Computed values

At the DFT-PBEsol level, Bi substituting for V (site 2 of 2) in VSiC2 in P3m1 (25% Bi) shows a mean density of states in a window of roughly ±0.4 eV centred on E_F of 0.289 states/eV per atom.
According to PBE+D3(BJ), a two-dimensional (2D) nanosheet of Ta₂PdS₆ in C2/m, #12 (1 layer) has a cleaving energy of 0.52 J m-2.
At the DFT-PBE level, AgCuI₂ (11-20) in P3m1, #156 (10.8 Å film) shows a calculated band gap of 1.78 eV.
At the DFT (r2SCAN) level, B11 TiCu (110) (8.8 Å film) shows an electron work function of 4.44 eV.
According to revPBE, the (100) surface of BaScO2I in Cmcm (12.1 Å film) has a CBM depth below vacuum of 3.80 eV.
At the r2SCAN+D3(BJ) level, a sheet of WMoO4 in Cm (1 layer) shows a formation energy of -1.99 eV atom⁻¹.
At the DFT-PBE level, Pb₆S₅Se in C2/m, #12 (remark: doubtful) shows an electron effective mass m* of 0.15 m_0.
At the DFT-PBEsol level, Ge₂Sb₂Se₅ (010) in Cm, #8 (11.2 Å film) (remark: doubtful: it includes the strain energy of another functional's geometry) shows a surface energy γ of 0.19 J m-2.
At the DFT-PBEsol level, YSc4In2N7 in Cm shows a cell length a of 14.11 Å, a b-axis lattice constant of 3.253 Å, a c of 7.902 Å, a volumetric mass density of 5.874 g/cm^3, an average nearest-neighbour interatomic distance of 2.244 Å and a conventional unit cell angle β of 111.7 deg.
At the MACE-MPA-0 (machine-learned potential) level, MnFeCo₂ in Imm2, #44 (remark: without LO-TO splitting) shows a top zone-centre optical mode of 265 cm^-1.
At the DFT-PBEsol level, MgGeO₃ (magnesium metagermanate) in C2/m, #12 shows a cell length a of 12.68 Å, a b-axis lattice constant of 3.046 Å, a c of 5.819 Å, a volumetric mass density of 4.375 g/cm^3, an average nearest-neighbour interatomic distance of 1.817 Å and a conventional unit cell angle β of 101.8 deg. In experiments on MgGeO3 (ilmenite, R-3), the density is 4.97 g/cm³.
According to DFT-PBEsol, a (100) film of SnGe (about 11 Å thick, with Si for the outermost Sn) has an electron work function of 4.25 eV.
According to rSCAN, neutral interstitial Cu (Cuᵢ) in Sn₅Si₇ in P1, #1 (24-atom cell, Sn-rich) (remark: doubtful: it includes the strain energy of another functional's geometry) has a formation enthalpy of 1.35 eV.
At the DFT (r2SCAN) level, TiHfCN in Pm, #6 shows a mean density of states in a window of roughly ±0.4 eV centred on E_F of 0.288 states/eV per atom.
According to rigid-ion Morse (force field), MgZn₇O₈ in Fm-3m, #225 has a volume per atom of 9.1 Å³ per atom.
According to WC, HfNiSi in I-4m2, #119 (under -0.75% of biaxial strain in the (001) plane (on the ordered crystal's own axes)) has a calculated largest gap near E_F of 0.712 eV and a calculated E_gap (HOMO-LUMO) of 0.712 eV.